{"formula": "HfZr₅N₂", "sg": "No. 5", "xc": "HSE06 hybrid DFT", "formation energy from the elements [eV/atom]": -1.02}
{"formula": "ZnGa₂SiP₄", "sg": "No. 121", "xc": "r2SCAN+SOC", "formation energy from the elements [eV/atom]": -0.46}